First-principles data

formula, space group, system, functional, calculated energy of the lowest unoccupied state relative to the highest occupied state [eV]
In2PAs, P3m1, "Si substituting for As (site 3 of 3), 8.33% Si", DFT-HSE06, 0.000